Computed values

1. Al7N2P5 (I-4m2): AM05 effective mass of electrons 0.24 m0
2. VS2 (P-6m2): rev-vdW-DF2 near-Fermi-level density of states (DOS, window half-width ≈ 0.2 eV) 0.578 states/eV per atom, spin polarization around the Fermi energy -31.14 %, maximum local spin moment 0.689 μ_B
3. PtPd<sub>3</sub>Ni<sub>4</sub> (I4/mmm, no. 139), biaxially strained by -3% in the (001) plane: TM near-Fermi-level density of states (DOS, window half-width ≈ 0.2 eV) 1.305 states/eV per atom, spin polarization around the Fermi energy -71.62 %, maximum local spin moment 0.794 μ_B
4. KLiAgAs (R3m, no. 160): MACE-MPA-0 (machine-learned potential) formation energy per atom -0.40 eV/atom